Simulation summary

Task: estimate the HSE06 result for Sc3InGaN5 (Imm2, No. 44) (biaxially strained by -4.5% in the (001) plane).
Answer: computed electronic band gap 1.67 eV

Task: estimate the r²SCAN result for MoWFe2As4 (Pm, No. 6).
Answer: density of electronic states g(E) within roughly 0.2 eV on either side of the Fermi level 0.473 states/eV per atom, DOS spin polarization near EF -24.07 % and largest local spin magnetic moment μ_spin 2.551 μB